compound & space group & experimental value & functional & heat of formation [eV/atom] \\
\hline
CaI$_2$ & Pbcn & CaI2 (P-3m1): formation enthalpy = -128.3 kcal/mol, or -1.855 eV/atom (298 K) & r2SCAN+rVV10 & -1.81 \\
Y$_2$BiThO$_4$ & P4/mmm & - & r²SCAN & -3.40 \\
Cu4SI2 & P-3m1 & - & r2SCAN+D4 & -0.14 \\
In$_2$Se$_2$S & Cc & - & r2SCAN+rVV10 & -0.67 \\
RuBe$_{12}$ & I4/mmm & - & PBE & -0.14 \\
KNa$_3$BaP$_2$ & R3m & - & r2SCAN+rVV10 & -0.63 \\
LiHf$_3$N$_4$ & R$\bar{3}$m & - & r²SCAN & -1.75 \\
RbGeIO$_6$ & P312 & - & r²SCAN & -1.15 \\